First-principles data

r2SCAN+U run on ScMo(BO3)2 (R-3) finished: total magnetic moment per atom = 0.00 μ_B/atom
r2SCAN meta-GGA run on YSc2Al9 (P-3m1) finished: total magnetic moment per atom = 0.00 μ_B/atom
r2SCAN meta-GGA run on tetragonal Ag4AsSe4Cl (P4/n, tetragonal) finished: total magnetic moment per atom = 0.00 μ_B/atom
r2SCAN+rVV10 run on tetragonal ordered Ga0.5Al0.5Sb (I-42d, tetragonal) finished: total magnetic moment per atom = 0.00 μ_B/atom
r2SCAN meta-GGA run on tetragonal Zr2ReCN (P4/nmm, tetragonal) finished: total magnetic moment per atom = 0.00 μ_B/atom
HSE06 hybrid DFT run on tetragonal ZnSiN2 (I-42d, tetragonal) finished: total magnetic moment per atom = 0.00 μ_B/atom
r2SCAN meta-GGA run on CaSc4B4ON2 (P3m1) finished: total magnetic moment per atom = 0.00 μ_B/atom
r2SCAN+rVV10 run on tetragonal KBaYWO6 (P42/mmc, tetragonal) finished: total magnetic moment per atom = 0.00 μ_B/atom
r2SCAN+rVV10 run on monoclinic Cs10Hf5O2F30 (C2/m, monoclinic) finished: total magnetic moment per atom = 0.00 μ_B/atom
DFT (PBEsol) run on B1 LuTe finished: total magnetic moment per atom = 0.00 μ_B/atom
r2SCAN+rVV10 run on beta-LiAsSe2 finished: total magnetic moment per atom = 0.00 μ_B/atom
r2SCAN+rVV10 run on TaSiAs (P4/nmm) finished: total magnetic moment per atom = 0.00 μ_B/atom
r2SCAN meta-GGA run on Pd2TiO6 (P21/m) finished: total magnetic moment per atom = 0.00 μ_B/atom
HSEsol run on orthorhombic LiBiS2 (Cmcm, orthorhombic) finished: total magnetic moment per atom = 0.00 μ_B/atom
r2SCAN meta-GGA run on triclinic Gd5Ti2TaO14 (P1, triclinic) (remark: the magnetic order is undecided) finished: total magnetic moment per atom = 0.00 μ_B/atom
r2SCAN+U run on monoclinic LiNiO2 (C2/m, monoclinic) finished: total magnetic moment per atom = 0.00 μ_B/atom
r2SCAN+rVV10 run on monoclinic Ag2HgSiTe2Se2 (C2, monoclinic) finished: total magnetic moment per atom = 0.00 μ_B/atom
r2SCAN+rVV10 run on trigonal In7As5S3 (P3m1, trigonal) finished: total magnetic moment per atom = 0.00 μ_B/atom
r2SCAN+rVV10 run on KSrTiTaO6 (Cm) finished: total magnetic moment per atom = 0.00 μ_B/atom
r2SCAN meta-GGA run on monoclinic Y9HgTaMo5O32 (P2, monoclinic) finished: total magnetic moment per atom = 0.00 μ_B/atom
r2SCAN+rVV10 run on tetragonal BeB2Se4 (I-4, tetragonal) finished: total magnetic moment per atom = 0.00 μ_B/atom
r2SCAN meta-GGA run on hexagonal HfAl4C4 (P63mc, hexagonal) finished: total magnetic moment per atom = 0.00 μ_B/atom
r2SCAN meta-GGA run on tetragonal Sc3Rh4Al (P4/mmm, tetragonal) finished: total magnetic moment per atom = 0.00 μ_B/atom
r2SCAN meta-GGA run on monoclinic BO (P21/c, monoclinic) finished: total magnetic moment per atom = 0.00 μ_B/atom
r2SCAN+U run on monoclinic La3Ni2O7 (P21/m, monoclinic) finished: total magnetic moment per atom = 0.00 μ_B/atom
HSE06 hybrid DFT run on Th3P4-type Zr3N4 finished: total magnetic moment per atom = 0.00 μ_B/atom
r2SCAN meta-GGA run on Cs3KSnO4 (Cc) finished: total magnetic moment per atom = 0.00 μ_B/atom
r2SCAN meta-GGA run on CuBe4 (I-4) finished: total magnetic moment per atom = 0.00 μ_B/atom
r2SCANh run on InAl2As3 (Cmc21) finished: total magnetic moment per atom = 0.00 μ_B/atom
r2SCAN+U run on Cu2TaNb3O11 (C2/c) finished: total magnetic moment per atom = 0.00 μ_B/atom
HSE06 hybrid DFT run on CeHfO4 (P2/c) finished: total magnetic moment per atom = 0.00 μ_B/atom
r2SCAN+rVV10 run on hexagonal Ba5AgBi3 (P63/mcm, hexagonal) finished: total magnetic moment per atom = 0.00 μ_B/atom